Simulation summary

crystal; space group; method; μ_Mn [μ_B]
hexagonal As3 La1 Mn3 Na3 O15; P6₃/m; r2SCAN+U; 3.34